Compound; System; Functional; Remark; Result
V_N near the interfaces of Si3N4 on polar-terminated Al0.25Ga0.75N; distance into Al0.25Ga0.75N from interface 1 of 1.4 Å, interface 1 being the metal-polar (0001) face of Al0.25Ga0.75N against Si3N4, neighbours 4 Ga; HSE; "one site in one model; a metastable level; this method missed its lab check"; "+3/+2 trap level above the Al0.25Ga0.75N valence band edge 0.74 eV; E_C − E_t (+3/+2, Al0.25Ga0.75N) 2.98 eV; Fermi level above the amorphous Si3N4 VBM at which charge states +3 and +2 have equal formation energy -0.01 eV; energy from the +3/+2 transition level up to the amorphous Si3N4 CBM 4.45 eV; +2/+1 trap level above the Al0.25Ga0.75N valence band edge 0.55 eV; E_C − E_t (+2/+1, Al0.25Ga0.75N) 3.17 eV"
Ga dangling bond (backed by three N) with the Ga replaced by Si, near the interface of SiO2 on the polar faces of Al0.25Ga0.75N; 0.5 Å deep in Al0.25Ga0.75N, measured from interface 1, its cation face (0001) adjoining SiO2; r²SCAN; "one site in one model; the same calculation in HSE06 missed its lab check"; +1/0 trap level above the Al0.25Ga0.75N valence band edge 2.34 eV